Calculated properties

Crystal  Space group  System  Theory  Remark  Result
Rh2 V1 Zn1(010)  No. 47  half a plane of Rh termination above Zn  r²SCAN  -  V magnetic moment (topmost sites, within atomic spheres) 1.03 μB
PbSe1−xSx (x = 0.111)  No. 225  disordered solid solution  r2SCAN+rVV10  -  mixing energy 2.2 meV/atom; regular solution parameter Ω 0.045 eV per shared site; calculated density 8.15 g cm⁻³; volume expansion relative to Vegard's rule 0.0 %
monoclinic hafnium oxide  -  Sr_Hf-La_Hf  HSE  the host may rearrange around La_Hf–Sr_Hf(0)  μ_spin(q = 0) 1 μB
grossite (calcium dialuminate)  -  (100)-oriented surface, O termination above Al, from the bulk band edges  HSE  -  ionization potential 7.6 eV
C1 Fe2 Si2 Y2(100)  No. 12  half a plane of Y termination above Si  r²SCAN  -  work function φ 3.5 eV
orthorhombic silicon disulfide  -  Al_Si center, in the growth that favours it most  r2SCAN+rVV10 with HSE06 band edges  -  formation energy in the +1 charge state with the Fermi level at the valence band maximum 1.93 eV; formation energy in the 0 charge state with the Fermi level at the valence band maximum 1.18 eV; formation energy in the -1 charge state with the Fermi level at the valence band maximum 2.18 eV
stannite copper cadmium tin sulfide  -  N_S center  r2SCAN with HSE06 band edges  -  (0/1-) acceptor level above the valence band 0.09 eV; (0/1-) acceptor level below the conduction band 0.97 eV
Ba3 Fe1 N3(0001)  No. 176  Ba3 Fe1 N3 termination above Ba3 Fe1 N3  r²SCAN  -  bulk CBM minus lowest unoccupied surface-state energy 0.24 eV; scalar surface stress ½ Tr f (positive if tensile) 1.0 N/m